DFT results

With r2SCAN shifted to the HSE06 gap, we obtain for NaCa2TcN4 (Pmn21) a real part of the refractive index for E ∥ a at 589 nm of 2.52, a real part of the refractive index for E ∥ b at 589 nm of 2.51 and a refractive index n_c at 589 nm of 2.43.